crystal, symmetry, case, functional, remark, result
amorphous TiO₂ with 4.1×10¹⁴ OH/cm², -, "reaction C6H11O* + H2O → C6H12O + OH* at a full inhibitor layer of 3-hexyne (bound by hexyne + H* → C6H11*; 2.7 per nm²), surface cell area 1.46 nm²", r²SCAN+rVV10, one patch of a glass that a learned potential made, length of the new O-Ti bond in the product 1.81 Å
"a single Mo adatom at a close-packed step, with In in every second site of its edge, of Mo(110)", -, -, r²SCAN+rVV10, "this method missed its lab check on barriers; the adatom is metastable, as it's lower once it enters or rearranges the surface; the slab's magnetism may be an artefact; the added element's arrangement is assumed", "hopping barrier on the upper terrace 0.578 eV; hopping barrier along the step's foot 0.845 eV; barrier for descending the step by a hop, from its upper edge 2.014 eV; Ehrlich-Schwoebel barrier by a hop (descent saddle less terrace saddle) 1.911 eV; barrier for descending the step by exchange, from its upper edge 0.657 eV; Ehrlich-Schwoebel barrier by exchange (descent saddle less terrace saddle) 0.553 eV"
"aqueous conversion of [Ba(NH3)(H2O)8]²⁺ (capped square antiprismatic, singlet) to [Ba(NH3)(H2O)6]²⁺ (capped trigonal prismatic, singlet)", -, stoichiometry completed with H₂O(l), LC-ωPBE-D3(BJ)/SMD//B3LYP-D4 with no outer waters, not checked against measurements, standard Gibbs energy change at 25 °C -19.5 kJ/mol
bare Ru(0001), -, "bis(2,4-dimethylpentadienyl)ruthenium adsorbed on a full inhibitor layer of (dimethylamino)trimethylsilane (bound by SiMe3(NMe2) → SiC5H14N* + ½ H2; 1.9 per nm²), less one molecule per cell,, 1.57 nm² cell", r²SCAN+rVV10, "the inhibitors move aside, over an unknown barrier", shortest distance from the molecule's C to the surface's Ru 2.15 Å; shortest distance from the molecule's Ru to the surface's Ru 2.62 Å; height of the precursor's Ru above the undisturbed layer's top heavy atom -2.3 Å; net Bader charge of the adsorbed molecule -1.00 e
"wurtzite GaN alloyed with Zn and Ti at 16.7% and 16.7% of the cation sites, respectively", -, "(0001) film, -2% biaxial strain, one Ga₃₂Zn₈Ti₈N₄₈ SQS", DFT-LDA, the same calculation in HSE06 missed its lab check, calculated band gap (counting any defect levels) 1.14 eV
clean Cu(111), -, "reaction Hf(NO3)4 → HfN4O12* (with its ring open) at a full inhibitor layer of acetylacetone (enol) (bound by Hacac → C5H7O2* + ½ H2; 2.7 per nm²), less one molecule per cell,, 1.48 nm² supercell, gas pressure 10 Pa", transition-state theory on optB88-vdW//r²SCAN+rVV10, not checked against measurements; an upper limit; with estimated vibrations, log10 of the reaction probability per collision (250 °C) 0.0
adlayer of atomic Si on Si-terminated ZrSi2(021) (axes c < a < b), -, supercell area of 0.92 nm², rev-vdW-DF2, -, work function (15.3 per nm²) 4.74 eV; mean Bader charge per adsorbate (15.3 per nm²) -0.07 e; work function (16.4 per nm²) 4.73 eV; mean Bader charge per adsorbate (16.4 per nm²) -0.07 e; work function (17.5 per nm²) 4.47 eV; mean Bader charge per adsorbate (17.5 per nm²) -0.05 e
Si (Fd-3m) with Te on 3.12% of the Si sites (1.5×10²¹ cm⁻³), -, "periodic array of neutral dopants, at the undoped r2SCAN lattice, no spin-orbit coupling", LAK on r²SCAN geometries, the same calculation in HSE06 missed its lab check, calculated change in the band gap (undoped host with as many electrons in jellium) -0.021 eV; optical effective mass (undoped host with as many electrons in jellium) 0.390 m_e; unscreened plasma energy (undoped host with as many electrons in jellium) 3.31 eV
parallel bilayer of H-MoTe2 in AbA AbA stacking, -, "vertical pressure Pz = 0.5 GPa, site labels in bottom-up order, uppercase anions", rev-vdW-DF2, not checked against measurements; sensitive to the choice of valence shells, energy (enthalpy) relative to AbA BcB stacking 116.03 meV per unit cell; interlayer spacing between the facing atomic planes 4.074 Å
amorphous SiO2 with 4.1 OH per nm², -, "reaction [C4H7O2]* + Mo(CO)6 → [C4H7O2]Mo(CO)5* + CO at a full inhibitor layer of butanoic acid (bound by nPrCOOH + OH* → C4H7O2* + H2O; 3.4 per nm²), less one molecule per cell,, 1.45 nm² cell", optB88-vdW//r²SCAN+rVV10, not checked against measurements; a higher saddle may lie on the way; an unconfirmed saddle; one patch of a glass that a learned potential made; the slab has a lower form, transition-state energy (relative to the separated reactants) 0.33 eV; activation barrier (from the adsorbed state) 1.21 eV
gas-phase reaction MoCl5 + C6H5OH → Mo(OC6H5)Cl4 + HCl, -, "second reactant: a molecular model of a phenolic hydroxyl; surface modeled: an oxidised carbon mask, or a resist", ωB97X-D3(BJ), -, reaction entropy at 298 K and 1 bar -23.6 J/(mol K); zero-point contribution to the reaction enthalpy -12.0 kJ/mol
SiBr₄⁻(g) → SiBr₃(g) + Br⁻(g), -, -, ωB97M-V//ωB97X-D3(BJ), not checked against measurements, dissociation energy at 0 K 1.71 eV
a proton bound to O at the 180° domain wall on (100) in tetragonal PbTiO3, -, "with a and b clamped to SrTiO3, charge +1, defect at (0.5, 0, 0.5) of the non-polar parent's cell, one defect per 65 Å² of wall, wall moving held flat", HSE06 on r²SCAN+rVV10 geometries, "not checked against measurements; uncorrected for its images' field, which can attract the wall; may not be converged with the cell's length", barrier for the wall to step through the defect (easier direction) 0.485 eV; barrier for the wall to step through the defect (harder direction) 0.485 eV; highest overall climb for the wall to pass the defect (easier direction) 0.667 eV; highest overall climb for the wall to pass the defect (harder direction) 0.668 eV
rutile GeO2, P42/mnm, "As on Ge's site, charge +1, no free-carrier scattering, 1e20 defects/cm³, averaged over directions", HSE06 (partly with r²SCAN force constants) + T-matrix and Boltzmann transport, the same calculation in r2SCAN missed its lab check on dopants that give free carriers; the defect's scattering is probably a little low; the change in the bonds probably reaches beyond the atoms calculated, lattice thermal conductivity at 300 K (with only the defect's force-constant change) 50.5 W/(m K)
C, Fd-3m, "F on C's site, charge 0, spin 3/2, about C3v symmetry, nucleus: C with 4 C at 1.54 to 1.55 Å, 2.53 Å from the atom with the most spin, mean of 3 alike", r²SCAN on HSE06 geometries, a state with opposed spins is lower; not HSE06's ground state; in a test radical the isotropic part was over 25% off the all-electron value, isotropic ¹³C hyperfine coupling a 5.56 MHz; axial ¹³C hyperfine coupling b (A∥ = a + 2b) -0.40 MHz
MoO(OH)* on Si-terminated Mo₃Si(110), -, -, rev-vdW-DF2, -, shortest bond from adsorbate Mo to surface Mo 2.40 Å; shortest bond from adsorbate Mo to surface Si 2.58 Å; shortest bond from adsorbate O to surface Si 1.72 Å; longest Mo-O bond length within the adsorbate 2.17 Å; O-H bond length within the adsorbate 0.98 Å
"hydroxylated monoclinic HfO2(-111), with 2.3 terminal OH and 2.3 bridging OH per nm²", -, "F atom (bonded to Hf; one of 2 alike) of intact adsorbed HfF4, coverage 0.76 per nm²", HSE06 ΔSCF on r²SCAN+rVV10 geometries, not checked against measurements, core-level F 1s binding-energy shift (relative to F bonded to Hf in gaseous HfF4) -3.31 eV
adsorbed OH on the Ni/Si-terminated (111) surface of NiSi, -, supercell area of 1.16 nm², r²SCAN+rVV10//rev-vdW-DF2, not checked against measurements, "mean formation energy per adsorbate (0.9 per nm², against H2O(g) and H2(g)) -1.57 eV; mean formation energy per adsorbate (3.5 per nm², against H2O(g) and H2(g)) -1.52 eV; mean formation energy per adsorbate (5.2 per nm², against H2O(g) and H2(g)) -1.44 eV; mean formation energy per adsorbate (6.9 per nm², against H2O(g) and H2(g)) -1.36 eV; mean formation energy per adsorbate (8.6 per nm², against H2O(g) and H2(g)) -1.26 eV; mean formation energy per adsorbate (10.4 per nm², against H2O(g) and H2(g)) -1.15 eV"
"AlMe3 adsorbed on Ge(100)-(2×1), with one OH and one H on each dimer, and every OH on the same side of the row", -, "coverage 0.78 × 10¹⁴ cm⁻², molecular state", r²SCAN+rVV10, "at best metastable, as a reacted form is lower in r2SCAN+rVV10", net Bader charge on the adsorbate 0.01 e; vacuum level shift on adsorption 0.55 eV
zincblende Ge₀.₅Si₀.₅, F4̄3m, Si-site Gd (Gd_{Si}), DD-RSH-CAM, this method missed its lab check, highest stable charge 1 e; lowest stable charge -1 e
CH₃CH(CH)NC(CH₃)NCH(CH)CH₃(ads) → CH₃CH(C)NC(CH₃)NCH(CH)CH₃(ads) + H(ads) on the Co(0001) surface, -, -, r²SCAN+rVV10//rev-vdW-DF2, not checked against measurements; its magnetic state may differ from rev-vdW-DF2's, reaction energy (each species adsorbed separately) 0.47 eV
β-phase Ga₂O₃(2̄01) with an amorphous SiO₂ overlayer, -, Si atom (bonded to 4 O at 1.61 to 1.64 Å; 5.1 Å into the amorphous SiO2 from the interface) in a stack, PBEsol ΔSCF on HSE06 geometries, atoms' shifts narrowly missed their lab check; one small model of the interface; the frozen core made Si's shifts 12% too large in test molecules, core-level Si 2p binding-energy shift (relative to the mean line inside the amorphous SiO2) 0.06 eV; initial-state part of the Si 2p shift (relative to the mean line inside the amorphous SiO2) 0.06 eV; final-state (screening) part of the Si 2p shift (relative to the mean line inside the amorphous SiO2) 0.00 eV
amorphous HfSiO4, -, "one He atom, at one cell's bottleneck, in a ring of 2 Hf, 3 Si and 5 O atoms, centred 2.28 Å from the nearest atom of the undisturbed glass, closest contact He to O 2.39 Å, at the transition state", r²SCAN+rVV10, a learned potential made the glass, Bader charge of He -0.02 e; largest displacement of an atom of the glass 0.12 Å; strain energy of the glass 0.03 eV
clean TiN(100), -, "As atom (bonded to 3 H, and to Ti of the surface) of intact adsorbed AsH3, at a coverage of 0.86/nm²", r²SCAN ΔSCF on r²SCAN+rVV10 geometries, not checked against measurements, "core-level As 3d5/2 binding-energy shift (relative to As bonded to 3 H in gaseous AsH3, after adding the adsorbate-free surface's work function) -2.48 eV; initial-state part of the As 3d5/2 shift (relative to As bonded to 3 H in gaseous AsH3, after adding the adsorbate-free surface's work function) 0.59 eV; final-state (screening) part of the As 3d5/2 shift (relative to As bonded to 3 H in gaseous AsH3, after adding the adsorbate-free surface's work function) -3.07 eV"